Simulation summary

Calculations on Ge2PbTe4Tl2 (C2/m) with r2SCAN meta-GGA yield an avg. NN distance at the Tl site (14 neighbors) of 3.862 angstrom.